Relaxed structures from a DFT study of these cases:
- a Si vacancy with added 2 H near the interface of nitrided SiO2 on 4H-SiC(11-20)
- a Si vacancy near the interface of nitrided SiO2 on 4H-SiC(11-20)

They can include metastable forms and reference structures, such as a clean host or a free molecule. Learned potentials proposed many of the starting structures, and made any amorphous part.

A periodic cell (C68H6N12O60Si106, charge -1, net moment 1 μB), relaxed in r2SCAN:
252
Lattice="10.6618 0 0 0 10.0772 0 0.2082 1.0451 27.3764" pbc="T T T"
Si 2.632 0.168 0.602
C 2.719 2.128 0.557
Si 0.943 2.879 0.638
Si 8.01 0.398 0.734
Si 9.947 5.385 0.686
Si 6.192 7.815 0.709
C 6.298 9.688 0.698
Si 6.264 2.851 0.785
N 0.872 4.642 0.845
Si 4.583 5.284 0.777
Si 0.931 7.839 0.771
N 1 9.603 0.842
N 7.85 2.149 0.902
N 6.209 4.604 0.889
N 4.616 7.037 0.892
N 10.004 7.136 0.89
C 0.036 2.125 2.127
C 8.929 4.666 2.118
C 7.2 7.169 2.14
C 3.614 9.657 2.122
Si 0.071 0.236 2.172
Si 5.371 0.262 2.202
C 5.342 2.145 2.24
Si 3.578 2.743 2.205
Si 8.906 2.775 2.178
C 3.578 4.64 2.212
Si 1.814 5.27 2.204
Si 7.158 5.282 2.198
C 1.869 7.152 2.212
Si 3.641 7.75 2.206
Si 8.974 7.797 2.181
C 8.957 9.699 2.155
Si 2.713 0.217 3.714
Si 8.063 0.246 3.741
C 2.688 2.116 3.721
C 8.058 2.15 3.746
Si 0.912 2.751 3.725
C 0.929 4.643 3.742
Si 9.815 5.282 3.731
C 9.824 7.183 3.743
Si 6.292 7.797 3.729
C 0.932 9.685 3.735
C 6.28 9.69 3.723
Si 6.265 2.766 3.766
C 6.279 4.66 3.752
Si 4.489 5.273 3.763
C 4.511 7.174 3.755
Si 0.951 7.792 3.755
Si 0.053 0.238 5.287
Si 5.388 0.239 5.278
C 0.043 2.132 5.27
C 5.375 2.134 5.283
Si 3.594 2.75 5.278
Si 8.931 2.761 5.294
C 3.597 4.639 5.282
C 8.932 4.65 5.27
Si 1.82 5.272 5.287
Si 7.156 5.283 5.294
C 1.834 7.169 5.279
C 7.169 7.177 5.257
Si 3.614 7.794 5.288
Si 8.942 7.797 5.289
C 3.607 9.684 5.258
C 8.939 9.687 5.276
C 2.709 2.131 6.813
C 8.042 2.136 6.826
Si 0.934 2.756 6.82
Si 6.264 2.761 6.829
C 0.934 4.644 6.817
C 6.269 4.649 6.822
Si 4.493 5.276 6.827
Si 9.821 5.281 6.825
C 4.498 7.172 6.811
C 9.828 7.174 6.816
Si 0.942 7.793 6.823
Si 6.275 7.798 6.808
C 0.94 9.684 6.823
C 6.269 9.687 6.807
Si 2.717 10.314 6.819
Si 8.046 10.317 6.828
C 5.376 2.129 8.348
C 1.839 7.172 8.339
C 7.153 7.182 8.317
C 10.706 2.132 8.353
Si 3.604 2.757 8.363
Si 8.928 2.761 8.376
C 3.601 4.645 8.352
C 8.931 4.648 8.358
Si 1.827 5.277 8.359
Si 7.153 5.295 8.375
Si 3.615 7.793 8.359
Si 8.929 7.789 8.367
C 3.605 9.685 8.353
C 8.936 9.684 8.362
Si 5.387 10.311 8.363
Si 10.709 10.315 8.374
C 2.707 2.131 9.902
C 8.04 2.13 9.912
Si 0.933 2.755 9.897
Si 6.256 2.77 9.892
C 0.934 4.641 9.888
C 6.266 4.64 9.893
Si 4.504 5.278 9.895
Si 9.813 5.286 9.909
C 4.502 7.172 9.879
C 9.847 7.177 9.882
Si 0.942 7.79 9.879
Si 6.299 7.777 9.93
C 0.941 9.683 9.916
C 6.273 9.681 9.886
Si 2.718 10.315 9.907
Si 8.041 10.309 9.91
C 7.234 7.109 11.296
C 10.713 2.12 11.436
C 5.37 2.159 11.406
Si 3.603 2.769 11.438
C 3.617 4.646 11.422
C 8.93 4.626 11.447
Si 1.842 5.273 11.414
Si 7.149 5.328 11.445
C 1.832 7.177 11.392
Si 3.636 7.796 11.424
Si 8.896 7.765 11.434
C 3.6 9.696 11.447
Si 5.41 10.309 11.442
Si 8.928 2.754 11.459
C 8.94 9.677 11.458
Si 10.705 10.303 11.466
Si 7.978 10.296 12.936
C 2.678 2.136 13.041
C 8.045 2.134 13.042
Si 0.912 2.729 12.988
Si 6.255 2.785 12.963
C 0.943 4.627 12.963
C 6.287 4.667 13.033
Si 4.511 5.289 12.976
Si 9.842 5.267 12.952
C 4.377 7.111 12.962
C 9.871 7.161 12.954
Si 0.98 7.76 12.96
C 6.268 9.832 12.958
Si 2.708 10.327 12.988
C 0.944 9.657 13.078
N 1.997 7.106 14.242
Si 5.296 10.488 14.238
N 10.611 1.995 14.325
N 5.219 2.187 14.286
N 3.506 4.624 14.311
Si 1.907 5.363 14.392
Si 3.603 7.807 14.438
N 8.999 9.566 14.425
Si 9.033 2.778 14.496
Si 3.64 2.898 14.472
Si 7.252 5.405 14.523
Si 8.915 7.64 14.481
C 3.653 9.683 14.505
Si 10.677 10.345 14.548
C 9.044 4.637 14.562
N 7.394 7.054 14.663
H 8.489 9.832 15.27
H 3.128 10.058 15.391
H 6.672 1.388 15.638
O 0.996 5.067 15.736
O 9.899 7.102 15.732
O 6.417 10.513 15.669
H 8.449 2.226 15.77
O 6.483 4.702 15.823
Si 10.063 5.472 15.898
O 4.132 7.241 15.874
O 3.148 2.523 16.02
O 0.445 9.923 16.097
O 4.166 4.682 17.167
Si 5.77 4.99 17.207
Si 6.378 10.027 17.272
Si 3.319 3.337 17.419
O 9.591 5.041 17.404
Si 4.647 7.511 17.351
O 5.141 9.067 17.449
O 7.797 9.381 17.587
O 5.877 6.527 17.708
Si 0.565 9.985 17.719
O 6.351 1.364 17.974
O 0.408 1.449 18.149
O 1.891 3.603 18.104
O 6.388 3.987 18.326
O 1.987 9.435 18.266
O 3.478 7.326 18.453
O 4.176 2.521 18.561
O 10.1 9.169 18.58
Si 5.767 2.596 18.831
Si 0.947 2.678 19.03
Si 9.903 5.033 18.975
Si 8.556 9.312 19.027
O 0.468 6.05 19.317
Si 2.795 8.5 19.319
O 10.326 3.549 19.476
O 7.904 8.052 19.795
O 8.645 5.52 19.892
O 8.261 10.621 19.948
O 4.012 9.307 20.023
O 1.814 2.159 20.289
O 6.267 2.361 20.335
O 1.836 7.911 20.491
Si 0.693 6.802 20.733
Si 8.461 6.884 20.759
Si 7.211 1.22 20.998
O 9.931 7.433 21.21
Si 4.58 9.766 21.464
O 6.166 10.139 21.473
O 3.744 1.015 21.822
Si 2.355 1.823 21.754
O 1.055 5.733 21.901
O 7.494 6.642 22.023
O 8.088 1.961 22.142
O 1.179 0.966 22.476
O 4.311 8.567 22.513
O 2.668 3.151 22.632
O 9.712 4.121 22.65
O 7.033 4.23 22.922
Si 8.355 3.288 23.047
Si 0.204 5.171 23.166
Si 6.863 5.807 23.279
O 5.322 6.307 23.535
Si 4.945 7.881 23.832
O 10.192 6.38 23.97
O 6.394 8.541 24.043
Si 1.022 10.844 24.075
Si 2.33 3.391 24.198
O 1.235 4.561 24.239
O 10.133 10.725 24.433
O 1.914 9.59 24.52
O 8.6 2.802 24.578
O 7.705 5.992 24.656
O 1.64 2.067 24.818
O 8.886 8.271 25.036
O 7.56 10.535 24.993
O 3.619 3.734 25.086
Si 9.108 6.673 25.116
O 4.004 8.22 25.115
Si 8.896 1.339 25.198
Si 7.429 8.946 25.192
Si 2.852 9.17 25.772
Si 4.046 3.988 26.625
O 9.541 6.129 26.572
O 6.898 8.408 26.608
O 3.394 10.49 26.606
O 9.164 1.308 26.78
O 5.599 3.471 26.825
H 0.412 3.616 26.774
O 4.113 5.618 26.835
O 1.883 8.365 26.785
H 5.967 11.084 27.185

A periodic cell (C68H6N12O60Si106, charge -1, net moment 1 μB), relaxed in r2SCAN:
252
Lattice="10.6618 0 0 0 10.0772 0 0.2082 1.0451 27.3764" pbc="T T T"
Si 2.627 0.18 0.604
C 2.716 2.143 0.563
Si 0.94 2.895 0.642
Si 8.005 0.414 0.736
Si 9.942 5.399 0.691
Si 6.19 7.829 0.714
C 6.293 9.703 0.701
Si 6.261 2.868 0.79
Si 4.58 5.3 0.782
Si 0.925 7.853 0.778
N 0.995 9.618 0.847
N 7.847 2.165 0.907
N 6.205 4.621 0.896
N 0.868 4.658 0.852
N 4.613 7.054 0.898
N 9.998 7.151 0.896
C 0.032 2.143 2.131
C 8.924 4.683 2.125
C 3.609 9.674 2.127
Si 0.066 0.253 2.176
Si 5.366 0.278 2.205
C 5.338 2.162 2.246
Si 3.574 2.76 2.21
Si 8.902 2.792 2.183
C 3.573 4.657 2.219
Si 1.809 5.288 2.21
Si 7.154 5.3 2.204
C 1.864 7.169 2.22
C 7.194 7.187 2.15
Si 3.636 7.768 2.211
Si 8.969 7.814 2.187
C 8.953 9.716 2.159
Si 2.708 0.236 3.719
Si 8.058 0.266 3.744
C 2.683 2.136 3.727
Si 0.908 2.77 3.73
C 0.924 4.662 3.748
Si 9.81 5.301 3.736
C 9.818 7.202 3.75
Si 6.286 7.817 3.738
C 0.927 9.705 3.74
C 6.275 9.709 3.728
C 8.053 2.169 3.751
Si 6.26 2.785 3.771
C 6.274 4.679 3.759
Si 4.484 5.292 3.769
C 4.505 7.193 3.762
Si 0.945 7.811 3.761
Si 0.048 0.259 5.292
Si 5.382 0.26 5.281
C 5.37 2.155 5.288
C 10.7 2.153 5.275
Si 3.589 2.771 5.284
Si 8.927 2.781 5.299
C 3.592 4.66 5.289
C 8.927 4.671 5.275
Si 1.814 5.293 5.293
Si 7.151 5.304 5.3
C 1.827 7.191 5.286
C 7.162 7.197 5.272
Si 3.607 7.816 5.294
Si 8.936 7.819 5.294
C 3.602 9.706 5.264
C 8.933 9.709 5.281
Si 2.711 0.26 6.825
Si 8.041 0.264 6.832
C 2.704 2.154 6.819
C 8.037 2.159 6.831
Si 0.929 2.779 6.825
Si 6.258 2.784 6.834
C 0.928 4.667 6.822
C 6.263 4.673 6.828
Si 4.485 5.299 6.833
Si 9.816 5.303 6.829
C 4.488 7.195 6.818
C 9.82 7.197 6.823
Si 0.935 7.818 6.83
Si 6.264 7.822 6.818
C 0.934 9.707 6.828
C 6.264 9.71 6.812
C 1.824 7.197 8.349
C 7.148 7.204 8.338
C 5.371 2.157 8.353
C 10.702 2.157 8.359
Si 3.597 2.781 8.372
Si 8.924 2.783 8.382
C 3.595 4.669 8.358
C 8.926 4.672 8.361
Si 1.82 5.302 8.365
Si 7.149 5.312 8.377
Si 3.602 7.82 8.366
Si 8.923 7.819 8.369
C 3.599 9.71 8.359
C 8.931 9.71 8.365
Si 5.378 10.341 8.365
Si 10.706 10.341 8.381
C 2.702 2.155 9.908
C 8.037 2.158 9.92
Si 0.931 2.781 9.905
Si 6.25 2.792 9.902
C 0.928 4.668 9.892
C 6.264 4.67 9.898
Si 4.493 5.304 9.903
Si 9.811 5.307 9.909
C 4.488 7.198 9.882
C 9.825 7.201 9.888
Si 0.935 7.819 9.894
Si 6.257 7.83 9.91
C 0.936 9.71 9.921
C 6.265 9.715 9.886
Si 2.716 10.338 9.922
Si 8.039 10.339 9.916
C 7.258 7.128 11.271
C 5.364 2.192 11.409
C 10.714 2.153 11.443
Si 3.601 2.795 11.447
C 3.606 4.668 11.426
C 8.926 4.66 11.448
Si 1.837 5.309 11.418
C 1.817 7.208 11.398
Si 8.927 2.779 11.473
Si 7.136 5.304 11.466
Si 3.641 7.808 11.457
Si 8.943 7.825 11.454
C 3.596 9.723 11.457
C 8.949 9.714 11.46
Si 5.403 10.346 11.452
Si 10.716 10.338 11.477
C 4.444 7.142 12.922
C 6.282 9.89 12.932
Si 7.98 10.339 12.942
C 8.057 2.171 13.048
Si 0.913 2.753 13.002
Si 6.25 2.786 12.988
C 0.938 4.655 12.963
C 6.273 4.682 13.034
Si 9.838 5.299 12.96
Si 4.502 5.363 12.954
C 9.872 7.198 12.968
Si 0.981 7.799 12.975
Si 2.732 10.355 13.016
C 2.682 2.177 13.055
C 0.951 9.695 13.088
N 10.618 2.025 14.333
N 5.217 2.209 14.296
N 1.972 7.152 14.283
Si 3.608 7.832 14.296
Si 5.396 10.498 14.331
N 3.513 4.699 14.369
Si 1.872 5.403 14.389
N 8.994 9.604 14.43
Si 9.029 2.798 14.522
Si 3.658 2.924 14.484
Si 7.257 5.427 14.501
Si 8.904 7.691 14.492
C 3.694 9.68 14.517
C 9.04 4.666 14.557
N 7.389 7.076 14.613
Si 10.673 10.375 14.561
H 8.432 9.899 15.236
H 3.153 10.016 15.41
H 4.036 6.021 15.612
O 6.415 10.284 15.606
O 0.973 5.104 15.741
O 9.87 7.135 15.747
H 8.474 2.254 15.793
O 6.476 4.738 15.8
O 4.158 7.008 15.825
Si 10.037 5.505 15.899
O 3.125 2.539 16.017
O 0.448 9.931 16.1
Si 6.348 9.927 17.137
O 4.197 4.647 17.169
Si 5.825 4.885 17.226
Si 3.301 3.319 17.429
O 9.546 5.06 17.395
Si 4.668 7.395 17.399
O 5.106 8.924 17.381
O 7.758 9.302 17.58
Si 0.556 9.966 17.723
O 5.887 6.417 17.773
O 6.202 1.166 18.017
O 1.876 3.62 18.105
O 0.442 1.431 18.159
O 6.433 3.815 18.258
O 1.972 9.382 18.266
O 3.419 7.233 18.401
O 4.136 2.514 18.579
O 10.075 9.167 18.573
Si 5.737 2.464 18.805
Si 0.931 2.684 19.027
Si 9.863 5.023 18.964
Si 8.518 9.293 19.003
O 0.438 6.027 19.308
Si 2.781 8.43 19.296
O 10.285 3.533 19.44
O 7.893 8.042 19.815
O 8.613 5.507 19.894
O 8.247 10.606 19.932
O 4.039 9.179 19.995
O 1.781 2.205 20.309
O 6.235 2.314 20.324
O 1.835 7.855 20.482
Si 0.675 6.764 20.729
Si 8.446 6.871 20.769
Si 7.19 1.182 20.983
O 9.923 7.4 21.222
Si 4.574 9.705 21.43
O 6.155 10.091 21.462
O 3.716 0.955 21.724
Si 2.355 1.806 21.744
O 1.04 5.687 21.889
O 7.484 6.625 22.037
O 8.054 1.933 22.136
O 1.18 0.961 22.483
O 4.296 8.546 22.522
O 2.726 3.101 22.648
O 9.687 4.093 22.632
O 7.012 4.211 22.925
Si 8.329 3.261 23.035
Si 0.185 5.131 23.153
Si 6.851 5.787 23.289
O 5.313 6.294 23.551
Si 4.938 7.869 23.841
O 10.185 6.338 23.973
O 6.386 8.528 24.054
Si 1.028 10.834 24.081
Si 2.343 3.366 24.199
O 1.224 4.513 24.212
O 10.139 10.718 24.446
O 1.916 9.575 24.522
O 8.589 2.787 24.568
O 7.696 5.968 24.666
O 1.659 2.046 24.832
O 8.882 8.248 25.024
O 7.566 10.519 24.996
O 3.614 3.746 25.096
Si 9.102 6.65 25.114
O 4.004 8.215 25.13
Si 8.895 1.332 25.199
Si 7.431 8.932 25.194
Si 2.852 9.169 25.78
Si 4.042 4.003 26.632
O 9.538 6.131 26.58
O 6.909 8.411 26.621
O 3.389 10.494 26.613
O 9.158 1.321 26.782
O 5.595 3.487 26.832
H 0.41 3.632 26.777
O 4.109 5.633 26.843
O 1.879 8.373 26.796
H 5.963 11.097 27.188

A periodic cell (C68H6N12O60Si106, charge +4), relaxed in HSE06:
252
Lattice="10.6618 0 0 0 10.0772 0 0.2082 1.0451 27.3764" pbc="T T T"
Si 2.632 0.164 0.6
C 2.726 2.121 0.577
Si 0.955 2.872 0.638
Si 8.017 0.391 0.724
Si 9.956 5.379 0.672
Si 6.199 7.807 0.71
C 6.305 9.678 0.715
Si 6.268 2.841 0.785
Si 4.594 5.273 0.783
Si 0.939 7.836 0.771
N 7.849 2.136 0.931
N 0.875 4.631 0.868
N 6.212 4.59 0.915
N 4.635 7.021 0.934
N 10.02 7.123 0.919
N 1.01 9.595 0.875
C 0.043 2.116 2.145
C 8.939 4.655 2.128
C 3.622 9.646 2.14
Si 0.076 0.229 2.17
Si 5.377 0.252 2.198
Si 3.584 2.731 2.197
Si 8.916 2.765 2.171
C 3.584 4.628 2.233
Si 1.823 5.262 2.197
Si 7.171 5.272 2.192
C 1.881 7.141 2.229
C 7.212 7.159 2.162
Si 3.65 7.741 2.206
Si 8.985 7.787 2.175
C 8.966 9.688 2.166
C 5.347 2.132 2.259
Si 2.722 0.205 3.7
Si 8.073 0.236 3.72
C 2.696 2.103 3.739
Si 0.923 2.738 3.71
Si 9.828 5.269 3.706
Si 0.963 7.781 3.742
Si 6.303 7.784 3.717
C 6.292 9.675 3.74
C 8.066 2.135 3.759
Si 6.277 2.752 3.751
C 0.938 4.63 3.756
C 6.288 4.645 3.766
Si 4.5 5.261 3.751
C 4.526 7.16 3.78
C 9.839 7.168 3.756
C 0.944 9.672 3.753
Si 0.064 0.227 5.268
Si 5.395 0.226 5.255
C 0.054 2.118 5.285
C 5.383 2.116 5.296
Si 3.604 2.736 5.259
Si 8.946 2.746 5.27
C 3.609 4.625 5.301
C 8.945 4.635 5.275
Si 1.835 5.258 5.267
Si 7.173 5.265 5.268
C 1.852 7.155 5.295
C 7.187 7.159 5.284
Si 3.624 7.784 5.275
Si 8.96 7.787 5.264
C 3.619 9.671 5.278
C 8.95 9.672 5.285
C 2.721 2.119 6.833
C 8.05 2.117 6.831
Si 0.947 2.743 6.796
Si 6.276 2.74 6.799
C 0.951 4.63 6.83
C 6.277 4.628 6.824
Si 4.504 5.259 6.807
Si 9.843 5.261 6.784
C 4.516 7.156 6.845
C 9.854 7.155 6.817
Si 0.964 7.784 6.797
Si 6.281 7.788 6.775
C 0.953 9.67 6.838
C 6.282 9.669 6.827
Si 2.723 10.306 6.795
Si 8.058 10.306 6.793
Si 3.605 2.744 8.348
Si 8.944 2.736 8.334
Si 7.179 5.246 8.313
Si 1.841 5.26 8.335
C 7.202 7.141 8.346
Si 3.621 7.793 8.338
Si 8.974 7.784 8.309
Si 5.379 10.303 8.324
Si 10.723 10.307 8.347
C 5.383 2.116 8.365
C 10.717 2.118 8.363
C 3.616 4.634 8.377
C 8.947 4.623 8.351
C 1.859 7.156 8.364
C 3.61 9.675 8.379
C 8.948 9.666 8.364
Si 9.849 5.244 9.849
Si 6.268 7.798 9.759
C 2.712 2.135 9.929
C 8.042 2.109 9.903
Si 0.931 2.74 9.88
Si 6.27 2.725 9.87
C 0.954 4.63 9.901
C 6.278 4.64 9.882
Si 4.503 5.263 9.881
C 9.863 7.138 9.862
C 4.546 7.16 9.948
Si 0.984 7.792 9.867
C 6.288 9.645 9.919
C 0.938 9.675 9.935
Si 2.712 10.318 9.892
Si 8.056 10.299 9.865
Si 8.98 7.742 11.338
C 5.379 2.097 11.427
C 10.688 2.115 11.442
Si 8.908 2.716 11.426
C 8.944 4.626 11.426
Si 1.832 5.273 11.408
Si 7.196 5.252 11.353
C 1.878 7.18 11.426
Si 5.363 10.255 11.421
Si 3.592 2.754 11.451
C 3.625 4.678 11.474
Si 3.668 7.834 11.455
C 8.901 9.629 11.45
C 3.583 9.7 11.473
Si 10.707 10.296 11.459
Si 6.233 2.749 12.933
C 6.269 4.672 12.943
Si 9.825 5.264 12.937
Si 4.547 5.364 12.945
C 9.845 7.168 12.923
Si 0.999 7.811 12.938
Si 7.987 10.264 12.934
C 7.978 2.082 13.015
C 2.647 2.161 13.048
Si 0.865 2.726 12.992
C 0.925 4.631 12.971
C 6.244 9.466 13.013
Si 2.692 10.348 13.011
C 4.748 7.292 13.081
C 0.918 9.688 13.094
C 6.108 7.957 13.337
N 7.115 7.293 13.983
N 5.229 2.122 14.235
N 2.057 7.124 14.181
N 10.544 2.036 14.318
Si 8.842 7.802 14.318
N 3.519 4.673 14.373
Si 1.776 5.432 14.395
Si 7.157 5.397 14.376
N 8.946 9.611 14.404
Si 5.334 10.442 14.419
Si 3.633 2.792 14.479
Si 8.94 2.766 14.512
C 8.917 4.696 14.504
Si 3.592 7.871 14.523
C 3.624 9.721 14.517
Si 10.675 10.392 14.6
H 8.392 9.869 15.236
H 3.935 4.965 15.279
H 3.117 10.066 15.428
O 6.4 10.113 15.577
O 6.356 5.134 15.727
O 0.798 5.298 15.685
O 9.345 7.109 15.683
H 8.372 2.267 15.782
Si 9.842 5.531 15.929
O 4.159 7.292 15.909
O 3.163 2.547 16.006
O 0.41 9.918 16.091
O 4.156 4.695 17.023
Si 5.733 5.108 17.232
Si 6.353 10.04 17.201
O 9.447 5.108 17.403
Si 3.324 3.35 17.457
Si 4.578 7.617 17.466
O 5.066 9.149 17.539
O 7.74 9.378 17.596
O 6.32 1.458 17.71
O 5.796 6.604 17.791
Si 0.525 10.008 17.773
O 1.875 3.612 18.048
O 0.405 1.49 18.089
O 6.439 4.012 18.136
O 1.942 9.448 18.274
O 3.345 7.339 18.434
O 4.232 2.61 18.549
O 10.037 9.179 18.538
Si 5.847 2.613 18.72
Si 0.914 2.707 19.024
Si 9.81 5.061 19.009
Si 8.499 9.306 19.047
O 0.375 6.07 19.303
O 10.261 3.56 19.371
Si 2.709 8.508 19.378
O 7.85 8.037 19.777
O 8.546 5.521 19.893
O 8.251 10.627 19.931
O 3.962 9.254 20.043
O 6.368 2.392 20.19
O 1.772 2.22 20.273
O 1.731 7.916 20.498
Si 0.606 6.793 20.757
Si 8.377 6.886 20.789
Si 7.208 1.243 20.986
O 9.85 7.426 21.211
O 6.123 10.191 21.399
Si 4.55 9.787 21.465
O 3.718 1.053 21.727
Si 2.332 1.856 21.75
O 0.983 5.703 21.878
O 7.412 6.642 22.03
O 8.044 1.985 22.135
O 1.175 0.978 22.46
O 4.305 8.619 22.538
O 2.667 3.17 22.623
O 9.67 4.115 22.664
O 6.99 4.237 22.944
Si 8.309 3.297 23.072
Si 10.829 5.154 23.179
Si 6.811 5.809 23.31
O 5.28 6.326 23.56
Si 4.93 7.902 23.847
O 10.171 6.371 23.977
O 6.386 8.544 24.06
Si 1.006 10.857 24.063
Si 2.323 3.4 24.191
O 1.222 4.56 24.23
O 10.117 10.745 24.42
O 1.884 9.601 24.531
O 8.555 2.794 24.591
O 7.682 6 24.667
O 1.639 2.072 24.801
O 7.55 10.526 25.042
O 3.602 3.738 25.099
Si 9.091 6.67 25.118
O 3.993 8.243 25.13
O 8.881 8.266 25.061
Si 8.883 1.337 25.199
Si 7.425 8.937 25.203
Si 2.833 9.182 25.763
Si 4.049 3.984 26.621
O 9.535 6.127 26.582
O 6.902 8.392 26.629
O 3.382 10.489 26.625
O 9.173 1.318 26.787
O 5.594 3.459 26.848
H 0.412 3.603 26.789
O 1.89 8.37 26.802
O 4.114 5.607 26.865
H 5.975 11.07 27.2
